Formula, Theory, Remark, Result
Cd0.125Mg0.875S/Ge on Ge(110), HSE06+SOC, -, VBM of Cd0.125Mg0.875S relative to Ge -2.986 eV; calculated energy gap of Cd0.125Mg0.875S 4.055 eV; calculated energy gap of Ge 0.716 eV
Si1−xGex (x = 0.9375)/GaAs heterojunction (substrate: GaAs(110)), HSE06+SOC, -, VBM of Si0.0625Ge0.9375 relative to GaAs 0.537 eV; calculated energy gap of Si0.0625Ge0.9375 0.736 eV; calculated energy gap of GaAs 1.304 eV
β-AlInxGa1−xO3 (x = 0.5)/β-Al0.25In0.25Ga1.5O3 heterojunction (substrate: β-Ga2O3(010)), a dielectric-dependent hybrid+SOC, this method failed a lab check: barrier for holes, VBM of β-AlIn0.5Ga0.5O3 relative to β-Al0.25In0.25Ga1.5O3 -0.078 eV
Y0.5Bi0.5Al0.75Sc0.25O3/YScxIn1−xO3 (x = 0.25) heterojunction (substrate: SrTiO3(001)), a dielectric-dependent hybrid+SOC, -, VBM of Y0.5Bi0.5Al0.75Sc0.25O3 relative to YSc0.25In0.75O3 0.695 eV; calculated energy gap of Y0.5Bi0.5Al0.75Sc0.25O3 4.109 eV; calculated energy gap of YSc0.25In0.75O3 5.513 eV
KTa0.5Nb0.5O3/BaTiO3 on BaTiO3(001), a dielectric-dependent hybrid+SOC, -, VBM of KTa0.5Nb0.5O3 relative to BaTiO3 -0.232 eV; calculated energy gap of KTa0.5Nb0.5O3 3.287 eV; calculated energy gap of BaTiO3 3.187 eV
β-(AlxGa1−x)2O3 (x = 0.625)/β-(AlxGa1−x)2O3 (x = 0.375) heterojunction (substrate: β-Ga2O3(010)), a dielectric-dependent hybrid+SOC, this method failed a lab check: barrier for holes, VBM of β-Al1.25Ga0.75O3 relative to β-Al0.75Ga1.25O3 -0.069 eV
SrZrO3/KNbO3 heterojunction (substrate: SrZrO3(001)), a dielectric-dependent hybrid+SOC, -, VBM of SrZrO3 relative to KNbO3 -0.808 eV; calculated energy gap of SrZrO3 5.925 eV; calculated energy gap of KNbO3 2.672 eV
CdS0.4375Se0.5625/AlSb on GaSb(110), HSE06+SOC, -, VBM of CdS0.4375Se0.5625 relative to AlSb -1.393 eV; calculated energy gap of CdS0.4375Se0.5625 1.520 eV; calculated energy gap of AlSb 1.433 eV
ZnO/Mg0.0625Cd0.125Zn0.8125O heterojunction (substrate: ZnO(0001)), HSE06+SOC, this method failed a lab check: barrier for holes, VBM of ZnO relative to Mg0.0625Cd0.125Zn0.8125O -0.042 eV
BaxPb1−xHfO3 (x = 0.5)/CaZrO3 heterojunction (substrate: Sr0.5Ca0.5ZrO3(001)), a dielectric-dependent hybrid+SOC, -, VBM of Ba0.5Pb0.5HfO3 relative to CaZrO3 0.831 eV; calculated energy gap of Ba0.5Pb0.5HfO3 4.020 eV; calculated energy gap of CaZrO3 6.080 eV
Al0.8125Ga0.1875As0.3125P0.6875/Hg0.25Zn0.25Cd0.5S heterojunction (substrate: Ge(110)), HSE06+SOC, -, VBM of Al0.8125Ga0.1875As0.3125P0.6875 relative to Hg0.25Zn0.25Cd0.5S 0.605 eV; calculated energy gap of Al0.8125Ga0.1875As0.3125P0.6875 1.985 eV; calculated energy gap of Hg0.25Zn0.25Cd0.5S 1.788 eV
InxGa1−xN (x = 0.0625)/AlxGa1−xN (x = 0.4375) heterojunction (substrate: GaN(0001)), HSE06+SOC, this method failed a lab check: barrier for holes, VBM of In0.0625Ga0.9375N relative to Al0.4375Ga0.5625N 0.372 eV